| Compound | Symmetry | Method | Formation energy [eV per atom] |
|---|---|---|---|
| cubic NbTaK2O6 | Fm-3m | RPA@r²SCAN | -2.8 |